DFT results

[LDA] InGa5Se2S4 (Cm): CBM effective mass = 0.15 m_e
[TASK] monoclinic TlSbF6 (C2/m) (remark: doubtful): CBM effective mass = 1.58 m_e
[HLE17] Ca2WSeO8 (P2/c) (remark: doubtful): CBM effective mass = 3.67 m_e
[HSE06] cubic SiO2 (Fd-3m): CBM effective mass = 0.60 m_e [measured: SiO2 (amorphous): electron mass = 0.5 m_e (film, tunnelling effective mass, thermally grown thin oxide, Fowler-Nordheim tunnelling)]
[r2SCAN] cubic AgBC4N4 (P-43m): CBM effective mass = 2.56 m_e
[mBEEF] monoclinic ordered Hf0.5Zr0.5S0.5Se1.5 (Cm) (remark: doubtful): CBM effective mass = 0.56 m_e
[r2SCAN] orthorhombic Cs2TlAs (Amm2): CBM effective mass = 0.68 m_e
[r2SCAN] orthorhombic Mg2HgSe2Te (Cmc21) (remark: doubtful): CBM effective mass = 0.18 m_e
[LDA+SOC] trigonal LaPtI (P-3m1): CBM effective mass = 1.14 m_e
[LDA] monoclinic Ca2Zr3O8 (C2/m): CBM effective mass = 1.05 m_e
[r²SCAN-L] monoclinic InAl2Ga3Se5S (Cm) (remark: doubtful): CBM effective mass = 0.43 m_e
[r2SCAN] Al3InPSb3 (Pm) (remark: doubtful: the gap is so narrow that the bands may be inverted): CBM effective mass = 0.12 m_e
[HSE06] orthorhombic Sn2SiN4 (Imma): CBM effective mass = 0.20 m_e
[PBEsol] monoclinic YMn3Al2Ga2O12 (C2/m) (remark: not the ground state; doubtful): CBM effective mass = 1.53 m_e
[LDA] In2TeSe (P63mc), sheet, 1 layer: CBM effective mass = 0.17 m_e
[PBEsol] orthorhombic ordered Mg0.75Cd0.25Se0.25Te0.75 (Amm2): CBM effective mass = 0.15 m_e
[LDA] InSb3S6 (P21/m), sheet, 2 layers (remark: doubtful: the cells may differ in a second way, such as a distortion that only some of them made, so their differences needn't come from the stated change): CBM effective mass = 0.35 m_e
[r2SCAN] monoclinic ordered Ga0.4Al0.1In0.5P0.4Sb0.6 (Cm) (remark: doubtful: the gap is so narrow that the bands may be inverted): CBM effective mass = 0.05 m_e
[r²SCAN-L] rhombohedral MgTi3O6 (R-3): CBM effective mass = 1.77 m_e
[PBEsol] tetragonal Sr2TiO3F2 (P4/nmm): CBM effective mass = 0.82 m_e
[r2SCAN] monoclinic Ba2Sn3O8 (C2/m): CBM effective mass = 0.38 m_e
[LDA] La3ScH4I8 (Imm2) (remark: doubtful): CBM effective mass = 1.70 m_e
[vdW-DF-cx] tetragonal ordered Ba0.5Ca0.5TiO3 (P4mm) (remark: doubtful): CBM effective mass = 0.59 m_e
[PBEsol] orthorhombic ordered Cs0.2Rb0.8Br (Immm): CBM effective mass = 0.37 m_e